Calculated properties

ordered Sc$_{0.5}$Al$_{0.5}$N [P4/nmm] / PBEsol on HSE06 bands with spin–orbit coupling / electron mobility at 300 K (along c): 1.966 cm²/(V s) / hole mobility at 300 K (along c): 103.2 cm²/(V s)
CdI2-type HfS$_{2}$, at 3 GPa / PBEsol on HSE06 bands with spin–orbit coupling (remark: doubtful) / electron mobility at 300 K (along c): 17.23 cm²/(V s)
InSi$_{2}$HS [P3m1] / PBEsol on HSE06 bands with spin–orbit coupling / electron mobility at 300 K (along c): 272.1 cm²/(V s) / hole mobility at 300 K (mean over directions): 62.66 cm²/(V s) / hole mobility at 300 K (in the basal plane): 93.93 cm²/(V s) / hole mobility at 300 K (along c): 0.138 cm²/(V s)
wurtzite BeS / PBEsol on HSE06 bands with spin–orbit coupling / electron mobility at 300 K (along c): 730.8 cm²/(V s) / hole mobility at 300 K (mean over directions): 148.8 cm²/(V s) / hole mobility at 300 K (in the basal plane): 169.8 cm²/(V s) / hole mobility at 300 K (along c): 106.9 cm²/(V s) / hole mobility at 300 K (in the strained plane, on average): 138.4 cm²/(V s) / hole mobility at 300 K (normal to the strained plane): 169.8 cm²/(V s)
ordered Ge$_{0.5}$Si$_{0.5}$C [P-4m2], at 10 GPa / PBEsol on HSE06 bands with spin–orbit coupling / electron mobility at 300 K (along c): 2490 cm²/(V s)